{"formula": "unmodified tantalum (110)", "case": "ordered monolayer of the phosphonic acid C11H25O4P (R-PO(OH)2 → RPO3H* + ½ H2, R = 11-hydroxyundecyl), 5.21 molecules per nm², 2 per cell", "xc": "r2SCAN+rVV10 on rev-vdW-DF2 geometries", "remark": "not checked against measurements", "reaction energy per molecule (from the uncoated surface and the gas, negative if favourable) [eV]": -4.09, "work function of the uncoated surface [eV]": 5.00}
{"formula": "unmodified rhodium (111)", "case": "ordered monolayer of the carboxylic acid C8H8O2 (R-COOH → RCOO* + ½ H2, R = benzyl), 4.02 molecules per nm², 2 per cell", "xc": "r2SCAN+rVV10 on rev-vdW-DF2 geometries", "remark": "not checked against measurements", "reaction energy per molecule (from the uncoated surface and the gas, negative if favourable) [eV]": -1.62, "work function of the uncoated surface [eV]": 5.24}
{"formula": "unmodified iridium (111)", "case": "ordered monolayer of the amine C4H11N (R-NH2 → RNH2*, R = butyl), 4.49 molecules per nm², 2 per cell", "xc": "optB88-vdW on rev-vdW-DF2 geometries", "remark": "not checked against measurements; a thicker slab probably binds a little more strongly", "reaction energy per molecule (from the uncoated surface and the gas, negative if favourable) [eV]": -1.44}
{"formula": "unmodified copper (110)", "case": "ordered monolayer of the thiol C18H38S (R-SH → RS* + ½ H2, R = octadecyl), 4.46 molecules per nm², 2 per cell", "xc": "r2SCAN+rVV10 on rev-vdW-DF2 geometries", "remark": "not checked against measurements; without the metal adatoms that real thiolates bind; a thicker slab binds a little more weakly", "reaction energy per molecule (from the uncoated surface and the gas, negative if favourable) [eV]": -3.22}
{"formula": "clean RuO₂(110) surface", "case": "ordered monolayer of the thiol C8H18S (R-SH → RS* + H*, R = octyl, H* on a surface anion), 2.55 molecules per nm², 1 per cell", "xc": "BEEF-vdW on rev-vdW-DF2 geometries", "remark": "not checked against measurements; r2SCAN+rVV10's magnetism here may be an artefact; without spin, though the layer may be magnetic", "reaction energy per molecule (from the uncoated surface and the gas, negative if favourable) [eV]": -2.20}
{"formula": "clean NiAl(110) surface", "case": "ordered monolayer of the phosphonic acid C18H39O3P (R-PO(OH)2 → RPO3* + H2, R = octadecyl), 4.33 molecules per nm², 1 per cell", "xc": "BEEF-vdW on rev-vdW-DF2 geometries", "remark": "not checked against measurements", "reaction energy per molecule (from the uncoated surface and the gas, negative if favourable) [eV]": -2.97, "work function of the uncoated surface [eV]": 4.93}
{"formula": "bare tetragonal SrTiO3(001), SrO-ended", "case": "ordered monolayer of the alcohol C10H5F17O (R-OH → RO* + H*, R = 1H,1H,2H,2H-perfluorodecyl, H* on a surface anion), 1.65 molecules per nm², 1 per cell", "xc": "optB88-vdW on rev-vdW-DF2 geometries", "remark": "not checked against measurements", "reaction energy per molecule (from the uncoated surface and the gas, negative if favourable) [eV]": -2.81}
{"formula": "bare (0001) surface of α-Al₂O₃", "case": "ordered monolayer of the carboxylic acid C8H8O2 (R-COOH → RCOO* + H*, R = benzyl, H* on a surface anion), 2.56 molecules per nm², 1 per cell", "xc": "r2SCAN+rVV10 on rev-vdW-DF2 geometries", "remark": "not checked against measurements", "reaction energy per molecule (from the uncoated surface and the gas, negative if favourable) [eV]": -3.11}
{"formula": "bare m-ZrO₂(001) surface", "case": "ordered monolayer of the phosphonic acid C12H27O3P (R-PO(OH)2 → RPO3H* + H*, R = dodecyl, H* on a surface anion), 3.73 molecules per nm², 1 per cell", "xc": "r2SCAN+rVV10 on rev-vdW-DF2 geometries", "remark": "not checked against measurements; the surface may rebuild to a lower form; includes a rearrangement of the surface", "reaction energy per molecule (from the uncoated surface and the gas, negative if favourable) [eV]": -4.51}
{"formula": "rutile GeO₂, clean (110) surface", "case": "ordered monolayer of the alcohol C10H5F17O (R-OH → RO* + H*, R = 1H,1H,2H,2H-perfluorodecyl, H* on a surface anion), 2.8 molecules per nm², 1 per cell", "xc": "rev-vdW-DF2", "remark": "not checked against measurements; sensitive to the slab's thickness", "reaction energy per molecule (from the uncoated surface and the gas, negative if favourable) [eV]": -2.11, "reaction energy per area (from the uncoated surface and the gas, negative if favourable) [eV/nm²]": -5.9}
{"formula": "bare Co(0001)", "case": "ordered monolayer of the carboxylic acid C11H5F17O2 (R-COOH → RCOO* + ½ H2, R = 1H,1H,2H,2H-perfluorodecyl), 3.81 molecules per nm², 2 per cell", "xc": "BEEF-vdW on rev-vdW-DF2 geometries", "remark": "not checked against measurements", "reaction energy per molecule (from the uncoated surface and the gas, negative if favourable) [eV]": -1.53, "work function of the uncoated surface [eV]": 5.14}
{"formula": "bare wurtzite ZnO(10-10)", "case": "ordered monolayer of the phosphonic acid C11H25O3P (R-PO(OH)2 → RPO3H* + H*, R = undecyl, H* on a surface anion), 3.98 molecules per nm², 2 per cell", "xc": "rev-vdW-DF2", "remark": "not checked against measurements; a proton has passed between the heads, so the equation gives their average form", "reaction energy per molecule (from the uncoated surface and the gas, negative if favourable) [eV]": -3.68, "reaction energy per area (from the uncoated surface and the gas, negative if favourable) [eV/nm²]": -14.7}
{"formula": "unmodified platinum (111)", "case": "ordered monolayer of the amine C10H6F17N (R-NH2 → RNH2*, R = 1H,1H,2H,2H-perfluorodecyl), 3.75 molecules per nm², 1 per cell", "xc": "rev-vdW-DF2", "remark": "not checked against measurements", "reaction energy per molecule (from the uncoated surface and the gas, negative if favourable) [eV]": -1.73, "reaction energy per area (from the uncoated surface and the gas, negative if favourable) [eV/nm²]": -6.5, "work function of the uncoated surface [eV]": 5.97}
{"formula": "unmodified silver (111)", "case": "ordered monolayer of the alkyne C10H18 (R-C≡CH → RCC* + ½ H2, R = octyl), 4.63 molecules per nm², 1 per cell", "xc": "r2SCAN+rVV10 on rev-vdW-DF2 geometries", "remark": "not checked against measurements", "reaction energy per molecule (from the uncoated surface and the gas, negative if favourable) [eV]": -0.85, "work function of the uncoated surface [eV]": 4.53}
{"formula": "rutile SnO₂, clean (110) surface", "case": "ordered monolayer of the phosphonic acid C11H26NO3P (R-PO(OH)2 → RPO3H* + H*, R = 11-aminoundecyl, H* on a surface anion), 4.66 molecules per nm², 2 per cell", "xc": "BEEF-vdW on rev-vdW-DF2 geometries", "remark": "not checked against measurements; sensitive to the slab's thickness; not every molecule is bonded to the surface; a proton has passed between the heads, so the equation gives their average form", "reaction energy per molecule (from the uncoated surface and the gas, negative if favourable) [eV]": -2.80}
{"formula": "H-passivated diamond(111) surface, with every outermost C atom capped by one H", "case": "ordered monolayer of the alkyne C10H18 (C-H* + R-C≡CH → C-CH=CHR*, R = octyl), 4.56 molecules per nm², 1 per cell", "xc": "rev-vdW-DF2", "remark": "not checked against measurements", "reaction energy per molecule (from the uncoated surface and the gas, negative if favourable) [eV]": -1.85, "reaction energy per area (from the uncoated surface and the gas, negative if favourable) [eV/nm²]": -8.4}
{"formula": "dimerized Ge(100)-(2×1) with each dimer atom's dangling bond saturated by one H", "case": "ordered monolayer of the alkene C14H12 (Ge-H* + R-CH=CH2 → Ge-CH2CH2R*, R = biphenyl-4-yl), 3.13 molecules per nm², 2 per cell", "xc": "r2SCAN+rVV10 on rev-vdW-DF2 geometries", "remark": "not checked against measurements", "reaction energy per molecule (from the uncoated surface and the gas, negative if favourable) [eV]": -1.91}
{"formula": "clean AlN(101̄0) surface", "case": "ordered monolayer of the sulfonic acid C4H10O3S (R-SO3H → RSO3* + H*, R = butyl, H* on a surface anion), 2.59 molecules per nm², 2 per cell", "xc": "r2SCAN+rVV10 on rev-vdW-DF2 geometries", "remark": "not checked against measurements", "reaction energy per molecule (from the uncoated surface and the gas, negative if favourable) [eV]": -5.53}
{"formula": "4H-SiC(0001), with one OH on each top Si atom", "case": "ordered monolayer of the aminosilane C16H34F3NSi (O-H* + R-SiMe2(NMe2) → O-SiMe2R* + HNMe2, R = 12,12,12-trifluorododecyl), 2.44 molecules per nm², 1 per cell", "xc": "r2SCAN+rVV10 on rev-vdW-DF2 geometries", "remark": "not checked against measurements; on the hexagonally stacked one of this polytype's two terraces", "reaction energy per molecule (from the uncoated surface and the gas, negative if favourable) [eV]": -1.09}
{"formula": "unmodified rhenium (0001)", "case": "ordered monolayer of the phosphonic acid C4H11O3P (R-PO(OH)2 → RPO3H* + ½ H2, R = butyl), 5.08 molecules per nm², 1 per cell", "xc": "optB88-vdW on rev-vdW-DF2 geometries", "remark": "not checked against measurements", "reaction energy per molecule (from the uncoated surface and the gas, negative if favourable) [eV]": -2.77}
{"formula": "bare WC(0001), ending in W", "case": "ordered monolayer of the carboxylic acid C5H10O2 (R-COOH → RCOO* + ½ H2, R = butyl), 3.9 molecules per nm², 2 per cell", "xc": "r2SCAN+rVV10 on rev-vdW-DF2 geometries", "remark": "not checked against measurements; a carboxylate has bent over, and binds through its carbon too", "reaction energy per molecule (from the uncoated surface and the gas, negative if favourable) [eV]": -2.31}
{"formula": "bare anatase TiO2(101)", "case": "ordered monolayer of the phosphonic acid C6H6F9O3P (R-PO(OH)2 → RPO3H* + H*, R = 1H,1H,2H,2H-perfluorohexyl, H* on a surface anion), 2.07 molecules per nm², 2 per cell", "xc": "optB88-vdW on rev-vdW-DF2 geometries", "remark": "not checked against measurements", "reaction energy per molecule (from the uncoated surface and the gas, negative if favourable) [eV]": -2.97}
{"formula": "clean GaN(101̄0) surface", "case": "ordered monolayer of the thiol C12H23F3S (R-SH → RS* + H*, R = 12,12,12-trifluorododecyl, H* on a surface anion), 3.04 molecules per nm², 1 per cell", "xc": "optB88-vdW on rev-vdW-DF2 geometries", "remark": "not checked against measurements", "reaction energy per molecule (from the uncoated surface and the gas, negative if favourable) [eV]": -4.19}
{"formula": "unmodified gold (111)", "case": "ordered monolayer of the carboxylic acid C3H6O2 (R-COOH → RCOO* + ½ H2, R = ethyl), 5.49 molecules per nm², 2 per cell", "xc": "BEEF-vdW on rev-vdW-DF2 geometries", "remark": "not checked against measurements; without the herringbone reconstruction", "reaction energy per molecule (from the uncoated surface and the gas, negative if favourable) [eV]": 0.48, "work function of the uncoated surface [eV]": 5.37}